chlorine loss from adsorbed MoCl2 (MoCl2* → MoCl* + Cl*) on the Mo/Si-terminated (110) slab of tetragonal MoSi2 by optB88-vdW//rev-vdW-DF2 (remark: this method puts whole depositions too far uphill) => reaction energy with each species adsorbed separately 0.52 eV
scission of chemisorbed SiI2 into adsorbed SiI and adsorbed I on CsCl-type RuSi(110) with Ru/Si termination by optB88-vdW//rev-vdW-DF2 (remark: not checked against measurements) => reaction energy with each species adsorbed separately -0.31 eV
the reaction CHCHC* → CHC* + CH* on Ru(0001) by rev-vdW-DF2 (remark: not checked against measurements) => reaction energy with each species adsorbed separately -0.29 eV
reaction SiHN(C(CH3)(NCH3))(CH3)* → SiN(C(CH3)(NCH3))(CH3)* + H* on Sc/Si-terminated ScSi(010) (axes c < a < b) by rev-vdW-DF2 (remark: not checked against measurements; the program warned about an electronic state) => reaction energy with each species adsorbed separately -0.18 eV
amorphous Al2O3 with 7.2 OH per nm², reaction C4H12NOSi* + H2 → C4H13NOSi + H* at a full inhibitor layer of bis(dimethylamino)dimethylsilane (bound by SiMe2(NMe2)2 + H* → SiC4H12N* + C2H7N; 1.8 per nm²), 1.11 nm² cell by optB88-vdW//r2SCAN+rVV10 (remark: r2SCAN+rVV10 missed its lab check on layers' densities and losses; one patch of a glass that a learned potential made; the slab has a lower form) => reaction energy with the products still adsorbed, referenced to the separated reactants 1.84 eV, ΔE, separated reactants → separated products 2.53 eV, energy of desorption of the volatile product 0.69 eV
amorphous SiBCN with 8 at.% H (Si28B24N54C8H10 model), reaction Si-C + H2 → Si-H + H-C of one molecule with one Si-C bond, at one 1.9 Å bond picked as typical, with the attacked Si bonded to 2 N and 2 C, and the leaving C to 2 B and 2 Si at angles of 95°, 115° and 130° to the bond by PBE0-D3(BJ) on r2SCAN+rVV10 geometries (remark: the same calculation in r2SCAN+rVV10 missed its lab check on reaction energies; the glass is a bond-switching model; this glass's gap and easiest reactions may be those of defects) => ΔE_rxn (vs. free molecule + empty glass, negative = favourable) 1.24 eV
CH3F(ads) → CH3(ads) + F(ads) on Si-terminated CoSi2(111) by optB88-vdW//rev-vdW-DF2 (remark: not checked against measurements) => reaction energy with each species adsorbed separately -1.92 eV
CCHCHCHCCHO + O → CCCHCHCCHO + OH reaction with all species adsorbed on Mo(111) by optB88-vdW//rev-vdW-DF2 (remark: not checked against measurements) => reaction energy with each species adsorbed separately -0.02 eV
bond scission of adsorbed WCl4 that gives WCl3* and Cl* on tungsten (110) by optB88-vdW//rev-vdW-DF2 (remark: this method puts whole depositions too far uphill) => reaction energy with each species adsorbed separately -0.53 eV
bond scission of adsorbed CH3CNHCH3 that gives CH3CNHCH2* and H* on rhodium (111) by rev-vdW-DF2 (remark: not checked against measurements) => reaction energy with each species adsorbed separately 0.01 eV
the reaction CH3N(C)CHC* → CH3NC* + CHC* on Co(0001) by rev-vdW-DF2 (remark: not checked against measurements) => reaction energy with each species adsorbed separately 0.06 eV
otherwise H-terminated Si(001)-(2×1), reaction SiHCl* → Si* + HCl(g) (elimination from an adsorbed fragment; the group's Cl leaves with one of its own H atoms) bridging neighbouring atoms of two dimers in one row (Si and Si), 2.36 nm² cell by HSE06-D3(BJ)//r2SCAN+rVV10 (remark: not checked against measurements; the reference surface relaxed to a lower form) => E_rxn to fully separated products 2.23 eV, reaction energy, final state = products on the surface before desorption 1.98 eV, energy required to desorb the gaseous product 0.25 eV
reaction Zn(C2H5)(hfac)* → Zn(hfac)* + C2H5* on Cu(111), hfac: hexafluoroacetylacetonate by r2SCAN+rVV10//rev-vdW-DF2 (remark: this method puts whole depositions too far uphill) => reaction energy with each species adsorbed separately 0.02 eV
CNH(a) → CN(a) + H(a) on HfN(100)-Hf/N by RPBE//rev-vdW-DF2 (remark: not checked against measurements; the program warned about an electronic state) => reaction energy with each species adsorbed separately -1.03 eV
amorphous Si3N4 film surface with NH2 and NH site densities of 4.3 and 4.3 nm⁻², respectively, reaction N-H* + SiH3Cl → N-SiH2Cl* + H2, 1.16 nm² cell by rev-vdW-DF2//r2SCAN+rVV10 (remark: not checked against measurements; its edge-sharing tetrahedra may be unusually reactive; one patch of a glass that a learned potential made; other bonds change too; the slab has a lower form) => reaction energy with the products still adsorbed, referenced to the separated reactants -1.14 eV, ΔE, separated reactants → separated products -1.04 eV, energy of desorption of the volatile product 0.10 eV
organosilicate glass (SiCOH) with CH2 as a quarter of its bridges (modelled as Si32C16O48H32), reaction Si-C + H2 → Si-H + H-C of one molecule with one Si-C bond, mean over 3 typical bonds by r2SCAN+rVV10 (remark: this method missed its lab check on reaction energies; the glass is a bond-switching model) => ΔE_rxn (vs. free molecule + empty glass, negative = favourable) 0.54 eV
Si(001) 2×1 surface with the first layer replaced by Ge, without co-adsorbates, reaction SiH3* → SiH2* + H* (decomposition of an adsorbed fragment; the group's H moves to a surface Ge atom that is three or more bonds from its site, and its Si atom bonds to a surface Ge atom that is two bonds from its site) at the two atoms of one dimer (Ge-SiH3 and Ge-H), 2.36 nm² cell by r2SCAN+rVV10 (remark: not checked against measurements) => reaction energy to the product, at the best site found -0.33 eV
a-SiO2 (4.1 Si-CH3/nm²), reaction MoOCl4 → MoOCl4* (with its Mo=O added across a bond of the surface's Si, which opens), 1.45 nm² cell by HSE06-D3(BJ)//r2SCAN+rVV10 (remark: not checked against measurements; may include the release of crowding strain; one patch of a glass that a learned potential made; the slab may have a lower form) => reaction energy with the products still adsorbed, referenced to the separated reactants 0.17 eV
EtCp + O → cyclo[C(CHCH3)CHCHCHCH] + OH (all species adsorbed on Ir(111)) by r2SCAN+rVV10//rev-vdW-DF2 (remark: not checked against measurements) => reaction energy with each species adsorbed separately -0.40 eV
GaN(0001), with three Cl for every four top Ga atoms, etch step *GaCl2 + *N + HF(g) + H2O(g) → *GaCl2-F + *N-H + H2O(g) (HF splitting its H-F bond over GaCl2 and N, with H2O as the proton's relay), 1.05 nm² cell by HSE06-D3(BJ)//r2SCAN+rVV10 (remark: not checked against measurements; other bonds change too; the polar slab has an unscreened field; the product isn't quite the equation's) => E_rxn, isolated reactants to isolated products 0.57 eV, reaction energy with products still adsorbed, relative to the separated reactants -0.41 eV, E_des(product) 0.98 eV
decomposition of Al(CH3CH(CH2)CH3)2F* to Al(CH3CH(CH2)CH3)F* and CH3CH(CH2)CH3* on the Al/Co-terminated (110) surface of CoAl by r2SCAN+rVV10//rev-vdW-DF2 (remark: this method puts whole depositions too far uphill; the slab's lower magnetic state isn't used) => reaction energy with each species adsorbed separately -0.41 eV
hydrogenated amorphous silicon carbon nitride (SiCN:H) with 21 at.% H (model composition Si46N32C26H28), reaction Si-C + HF → Si-F + H-C of one molecule with one Si-C bond, at one 1.91 Å bond picked as typical, with the attacked Si bonded to 2 N and 2 C, and the leaving C to 4 Si at angles of 98°, 118° and 137° to the bond by PBE0-D3(BJ) on r2SCAN+rVV10 geometries (remark: the same calculation in r2SCAN+rVV10 missed its lab check on reaction energies; the glass is a bond-switching model; other bonds change too; this glass's gap and easiest reactions may be those of defects) => ΔE_rxn (vs. free molecule + empty glass, negative = favourable) -0.31 eV
organosilicate glass (SiCOH) with one methyl group to three Si (modelled as Si30C10O55H30), reaction Si-O + NH3 → Si-NH2 + H-O of one molecule with one Si-O bond, at one 1.61 Å bond picked as typical, with the attacked Si bonded to 4 O, and the leaving O to 2 Si at an angle of 132° to the bond by PBE0-D3(BJ) on r2SCAN+rVV10 geometries (remark: the same calculation in r2SCAN+rVV10 missed its lab check on reaction energies; the glass is a bond-switching model) => ΔE_rxn (vs. free molecule + empty glass, negative = favourable) 0.96 eV
the reaction Al(CH3)3* → Al(CH3)2* + CH3* on Al-terminated Al3Ti(110) by r2SCAN+rVV10//rev-vdW-DF2 (remark: this method puts whole depositions too far uphill) => reaction energy with each species adsorbed separately 0.03 eV